Compound  Space group  Method  Result
Cs<sub>2</sub>KLiTe<sub>2</sub>  Ibam  r²SCAN+rVV10  formation energy -1.23 eV per atom
Li<sub>2</sub>ZnSiTe<sub>4</sub>  I-4  r²SCAN+rVV10  energy above hull 3 meV/atom; cohesive energy 3.08 eV/atom; density 4.45 g/cm³; formation energy with spin-orbit coupling -0.604 eV/atom
Ba<sub>2</sub>FeO<sub>4</sub>  P2<sub>1</sub>/c  r²SCAN+U  mean Bader charge (Ba) 1.59 e; mean Bader charge (Fe) 1.75 e; mean Bader charge (O) -1.23 e
La<sub>2</sub>RhSi  P2<sub>1</sub>/m  r²SCAN  wavelength (dip in reflectance) 510 nm; reflectance (dip in reflectance) 45 %